Simulation summary

- PtPbBr6 (C2/c): r2SCAN+SOC valence spin splitting 0.00 meV, valence spin splitting coefficient α 0.00 eV Å, conduction spin splitting 0.00 meV, conduction spin splitting coefficient α 0.00 eV Å
- K2MgNp3O12 (P-1): r2SCAN+U quadrupole coupling size (Mg) 4.08 MHz, highest NQR line (Mg) 1.20 MHz
- YGd2Te4 (P2/m): HSE06 calculated band gap 0.00 eV
- CuPdTi4 (Cmmm): r²SCAN resistivity times mean free path along worst axis 17.4 ×10⁻¹⁶ Ω m²